Calculated properties

| Crystal | Space group | Case | Method | Result |
|---|---|---|---|---|
| HfPtSi | Pnma, orthorhombic | (210) surface plane | r2SCAN | work function 4.41 eV |
| Ru5Ir | P-62m, hexagonal | - | r2SCAN+rVV10 | shear modulus 214 GPa; Young modulus 535 GPa |
| Mg5Rh2 | P63/mmc | - | PBEsol | shear modulus 34 GPa; Young modulus 89 GPa |
| BaHfN2 | P4/nmm, tetragonal | (001) surface plane | r2SCAN | γ_surf 0.57 J/m^2 |
| InNb2O6 | C2/m, monoclinic | - | r2SCAN | net magnetic moment μ 0.00 μ_B/atom |
| PbGe2O6 | P-31m, trigonal | - | r2SCAN | volume 10.8 Å3/atom |
| Ba3OsN3 | P63/m, hexagonal | - | Meep, on r2SCAN with the gap of HSE06 | extinction ratio of the wire grid at 193 nm 23.9 dB; transmission of the wire grid at 193 nm 31 % |
| ScNi2Ge | P63/mmc, hexagonal | (10-13) surface plane, non-spin-polarized | r2SCAN | work function 3.94 eV |
| In3AlN4 | Pmn21, orthorhombic | temperature: 300 | Boltzmann equation in r2SCAN | directionally averaged lattice contribution to the thermal conductivity at room temperature (DFT, r2SCAN) 49.75 W/mK; smallest principal value of the lattice thermal conductivity tensor at room temperature from the Boltzmann transport equation with r²SCAN 44.16 W/mK; lattice thermal conductivity anisotropy ratio κ_max/κ_min at room temperature (BTE, r2SCAN) 1.25; average relative linewidth ⟨Γ/ω⟩ at room temperature from the r2SCAN phonon Boltzmann equation 0.41 %; relative coherence contribution to the lattice thermal conductivity at room temperature (BTE, r2SCAN) 0.21 % |
| In3Se2S2 | C2/m, monoclinic | - | r2SCAN+rVV10 | highest Γ-point phonon frequency without LO–TO splitting 232 cm-1 |
| NiZn3 | I4/mmm, tetragonal | - | PBEsol | phonon-limited resistivity along the most conductive direction at room temperature 7.51 uOhm cm; resistivity anisotropy ρ_max/ρ_min 1.62; phonon-limited electrical resistivity at 77 K from the Ziman formula 1.57 uOhm cm; temperature coefficient of the phonon-limited resistivity at room temperature 0.352 % per K; Drude scattering time τ at room temperature 14.0 fs; plasma frequency (PBEsol) 6.37 eV |
| Sr2SeS | R-3m, rhombohedral | - | HSE06 | calculated energy gap 3.16 eV |
| Y2Co3Ga9 | Cmcm | - | Meep, on r2SCAN | extinction ratio of the wire grid at 365 nm 37.6 dB; transmission of the wire grid at 365 nm 65 % |
| K2CuNbSe4 | Fddd, orthorhombic | - | ensemble Monte Carlo (on r2SCAN's valleys corrected by HSE06) | Monte Carlo electron mobility along the field 10 cm² V⁻¹ s⁻¹; mean electron energy ⟨E⟩ (F = 100 kV/cm) 0.047 eV; average electron velocity over the first 50 nm at 100 kV/cm 0.09 10⁷ cm/s; v_drift (electrons, F = 100 kV/cm) 0.09 10⁷ cm/s |
| Mg4Zr3 | R-3m, rhombohedral | (0001) surface plane | r2SCAN | work function 4.02 eV |
| orthopyroxene LiScGe2O6 | - | - | r2SCAN with the gap of HSE06, with independent particles | k (film, λ = 193 nm) 0.14; n_film(193 nm) 2.26 |
| MgCdSe2 | Pna21, orthorhombic | - | HSE06 | calculated minimum vertical gap between the valence and conduction bands 2.58 eV; crystal density 4.43 g cm⁻³; energy relative to the most stable decomposition products 2 meV atom⁻¹ |
| BaSn3O4 | P-62c, hexagonal | - | DD-r2SCANH with spin-orbit coupling | calculated energy gap 3.05 eV |
| Y3RuO7 | C2221 | (011) surface | r2SCAN | ionization potential (IP) 5.53 eV |
| SrZn2As2 | P-3m1, trigonal | temperature: 300, mass of: Sr, mass: 300.0 | Boltzmann equation in r2SCAN, with Sr's mass set to 300 | relative weight of four-phonon processes in the scattering of heat-conducting phonons at room temperature after changing the mass of one atomic species (r2SCAN Boltzmann transport) 6.4 %; mean free path above which phonons carry half of the heat at room temperature (Boltzmann transport equation, r²SCAN, altered mass for one element) 70.1 nm; r2SCAN phonon thermal conductivity in the a direction at room temperature from Boltzmann transport theory with one element's mass artificially altered 3.99 W/mK; b-axis lattice thermal conductivity at room temperature (BTE, r2SCAN) with the atomic mass of one element changed 3.99 W/mK; κ_ph ∥ c (300 K, phonon BTE, DFT-r2SCAN, modified mass for one element) 3.04 W/mK |
| K2Cu3GaSe4 | C222 | - | r2SCAN+rVV10 | volume 21.5 Å3/atom |
| CuZn2GaTe4 | I-42m, tetragonal | - | at 0 K, r2SCAN+rVV10 | maximum clamped Pockels coefficient r^S 5.11 pm/V; maximum n³r (clamped) 146.5 pm/V; constant-strain n³r normalised by the permittivity along the field for the most favourable direction 12.74 pm/V |
| Ho5BeS4 | I4/m, tetragonal | - | anisotropic Eliashberg theory in r2SCAN | anisotropic Migdal–Eliashberg critical temperature T_c calculated with r²SCAN 0.0 K |
| Sc3MgC | Pm-3m, cubic | - | r2SCAN | formation energy from the elements -0.40 eV/atom |